Computed values

Crystal & Space group & System & Functional & Remark & Result \\
\hline
β-Si$_3$N$_4$(0001) surface terminated with 6.0 NH$_2$ and 6.0 NH per nm² & - & band of the wag of NH2 bonded to Hf and Si (mixed with the Si-N stretch of NH bonded to Hf and Si; the higher in wavenumber of 2 such; 2 modes per cell) at the reacting site after the step N-H* + N-HfCl3* → (N)2HfCl2* + HCl (earlier: HfCl4 binds at N-H and loses Cl as HCl), 1.5 nm² per periodic cell & r2SCAN+rVV10 & not checked against measurements; the product may have lower forms & out-of-plane IR intensity per cell 110 km/mol \\
tetragonal MoSi$_2$ & I4/mmm & cleavage along a (001) plane decorated with B interstitials, C11b structure, 2.44 B per nm² or 1 per 4 primitive cells of the plane, charge-neutral cell, cleaved between atomic planes 1.33 Å apart, Si-terminated on both sides & r²SCAN & - & normal traction T$_n$ at rigid opening δ = 2.2 Å 4.35 GPa \\
polar orthorhombic ZrO$_2$ (space group 29) with cation-site Eu at 6.25% and compensating O vacancies on 1.56% of the O sublattice & - & fully relaxed (zero stress), one Zr$_{30}$Eu$_2$O$_{63}$ SQS realization, single ferroelectric domain, Voigt axes 1 ∥ long lattice vector and 3 ∥ P counted from fluorite & r²SCAN & not checked against measurements & elastic tensor component C$_{44}$ 73 GPa; elastic tensor component C$_{55}$ 71 GPa; elastic tensor component C$_{66}$ 105 GPa \\
wurtzite GaN & - & F–Mg complex (F$_{i}$–Mg$_{Ga}$), charge -1, spin 1/2, about Cs symmetry, nucleus: Ga with 4 N at 1.95 to 1.96 Å, 1.95 Å from the atom with the most spin, mean of 2 alike & PBEsol on HSE06 geometries & the isotropic part lacks core polarization & A$_{iso}$(⁶⁹Ga) -65.8 MHz; axial hyperfine coupling constant b of ⁶⁹Ga (with A∥ = a + 2b) -1.40 MHz \\
the gas-phase oxidative addition Ir(CH2CHCH2)(CO)3 + HI → IrH(CH2CHCH2)I(CO)3 & - & - & transition-state theory with Eckart tunneling on PW6B95-D3(BJ)//ωB97X-D3(BJ) & the same calculation in ωB97M-V missed its lab check on rates; part of the path wasn't followed, so the barrier may be higher; may be far slower at low pressure & log10 of the high-pressure-limit rate constant (cm³ molecule⁻¹ s⁻¹) at 100 °C -18.5; log10 of the high-pressure-limit rate constant (cm³ molecule⁻¹ s⁻¹) at 200 °C -17.4; log10 of the high-pressure-limit rate constant (cm³ molecule⁻¹ s⁻¹) at 300 °C -16.6; log10 of the high-pressure-limit rate constant (cm³ molecule⁻¹ s⁻¹) at 400 °C -16.1 \\
Fe_4 cluster adsorbed on a freestanding MoS$_2$ monolayer with a top-side S vacancy concentration of 1/16 & - & lowest-energy structure found, unreacted with the surface & r2SCAN+rVV10 & this method missed its lab check; rests on an intact structure that is metastable against reacting with the surface & energy per atom relative to the bulk metal 1.49 eV; per-atom atomization energy of the supported cluster, to free atoms and the bare surface 3.40 eV \\
Ru on the Ni site at the Σ11 (113)[1-10] symmetric tilt grain boundary in fluorite NiSi$_2$ & - & replacing the least crowded nickel atom, one solute atom for every 0.72 nm² & r²SCAN & not checked against measurements & E$_{seg}$ vs. substitutional solute in bulk NiSi$_2$ (E$_{seg}$ < 0: segregation favored) -0.10 eV \\
In-Zn-O in the amorphous phase (In:Zn at. ratio 2:1) & - & In atom (neighbours O at 2.09, 2.16 and 2.18 Å; H at 1.87 Å; nearest metal In at 3.26 Å; 1.87 Å from the defect) at an O vacancy with one H 3.3 Å away (charge 0; as H on metal; the missing O was bonded to 1 In and 2 Zn; the metals nearest to the vacant site are In at 2.0 Å, In at 2.0 Å, In at 2.6 Å, In at 2.7 Å and In at 3.8 Å) & LAK on r2SCAN geometries & not checked against measurements; a learned potential made the glass; it may ionize in a larger cell; the isotropic part lacks core polarization; this form is never the stable one in HSE06 & a$_{iso}$(¹¹⁵In) 1318 MHz; ¹¹⁵In hyperfine coupling tensor principal component (smallest in magnitude) 1257 MHz; A$_{mid}$(¹¹⁵In) (hyperfine principal value of intermediate magnitude) 1262 MHz; largest-magnitude principal value of the ¹¹⁵In hyperfine tensor 1434 MHz \\
zinc-blende GaP & - & vanadium at an interstitial site, lowest-energy structure on the migration pathway & r²SCAN & not checked against measurements & relaxation volume in charge state 0 8.5 Å3 \\
beta-Ga$_2$O$_3$ & - & Mg–Fe complex (Mg$_{Ga}$–Fe$_{Ga}$), charge +1, spin 3/2, on the Ga site with 6 O at a mean 2.00 Å and the Ga site with 6 O at a mean 2.00 Å, about C1 symmetry, nucleus: O with 1 Fe at 1.83 Å and 2 Ga at 1.91 to 2.05 Å, 1.83 Å from the atom with the most spin & HSE06 & the ground state is unsure & isotropic hyperfine parameter a for ¹⁷O -7.15 MHz; axial component of the ¹⁷O hyperfine tensor, (A∥ − A$_{iso}$)/2 6.91 MHz; ¹⁷O nuclear quadrupole coupling e²Qq/h -6.57 MHz; quadrupolar asymmetry parameter η$_Q$ 0.84; net spin within the atom's Voronoi cell 0.039 electrons; integrated s spin density inside the atomic PAW sphere 0.002 electrons \\
Mo(110)-(2×1) with 0.5 ML of O in threefold hollow sites & - & C atom (in C4H10N; bonded to 3 H and C; C-C 1.51 Å) of reacted Hf(NEt2)4 (split into C12H30HfN3 (on O) and C4H10N (on Mo)), surface concentration Γ = 0.55 nm⁻² & PBEsol ΔSCF on r2SCAN+rVV10 geometries & not checked against measurements; other products may be lower & core-level C 1s binding-energy shift (relative to C bonded to 3 H and C in gaseous Hf(NEt2)4, after adding the adsorbate-free surface's work function) -0.37 eV \\
amorphous In-Zn oxide (In:Zn = 1:3) & - & O atom (bonded to 1 In and 3 Zn; 3.44 Å from the defect) at an O vacancy holding one H (charge +1; as H on metal; the missing O was bonded to 4 Zn; nearest metals Zn at 1.9 Å, Zn at 2.0 Å, Zn at 2.0 Å, Zn at 3.0 Å and Zn at 3.5 Å) & r²SCAN & such values missed their lab check; a learned potential made the glass & C_Q(¹⁷O) 1.54 MHz; η$_Q$ 0.53 \\
anatase TiO$_2$(101), bare & - & reaction SiH(NMe2)3 → SiH(NMe2)2* + NMe2* (dissociative adsorption), A$_{cell}$ = 1.16 nm² & transition-state theory on r2SCAN+rVV10 & this method missed its lab check on barriers & log10 k for the surface reaction of the adsorbed reactant (k in s⁻¹, 100 °C) 3.2; log10 k for the surface reaction of the adsorbed reactant (k in s⁻¹, 200 °C) 5.2; log10 k for the surface reaction of the adsorbed reactant (k in s⁻¹, 300 °C) 6.4; log10 k for the surface reaction of the adsorbed reactant (k in s⁻¹, 400 °C) 7.3 \\
thermal ALD of HfSi on Si-terminated HfSi(210) (axes b < c < a) from HfCp2Cl2, then Si3H8 & - & doses: 10 Pa for 2 s then 100 Pa for 10 s, with 5 s purges & a mean-field microkinetic model on RPBE//rev-vdW-DF2 (worse than guessing on published processes) & this model missed its lab check; the model has no sink for the precursor's carbon, so any that stays limits growth; no growth of HfSi; that may be false, as this functional puts deposition too far uphill & net areal density of Hf atoms added per cycle at 100 °C 0.00 atoms/nm²; net areal density of Si atoms added per cycle at 100 °C 0.00 atoms/nm²; net areal density of Hf atoms added per cycle at 200 °C 0.00 atoms/nm²; net areal density of Si atoms added per cycle at 200 °C 0.00 atoms/nm² \\
slab model of the monoclinic Hf$_{0.5}$Zr$_{0.5}$O$_2$ (001) surface (P21/c, free-standing, 6 cation layers) & - & alternate Hf and Zr planes, 2×1 cell, no passivation, 2 Sm for Hf and 1 V_O per 53 Å² of cell area, dopants in the innermost layers & one-shot HSE06 on r2SCAN+rVV10 orbitals and geometries & not checked against measurements; the k-mesh can miss a band edge; 4f levels left out & vacuum level minus VBM at the face whose vacuum level was higher before doping 8.02 eV; ionisation energy at the face with the lower vacuum level before doping 8.13 eV; EA on the side with the higher vacuum level before dopant incorporation 3.52 eV; electron affinity at the face with the lower vacuum level before doping 3.63 eV; theoretical band-gap energy (counting any surface states) 4.50 eV \\
reaction 5 Ti(C6H6)2(g) + 3/2 Si3H8(g) → Ti5Si3(s) + 10 C6H6(g) + 3 H2(g) + 3/2 SiH4(g) & - & - & CCSD(T) with measured sublimation enthalpies and rev-vdW-DF2's formation energy of the solid & - & ΔH$_{rxn}$(298 K) -6.40 eV \\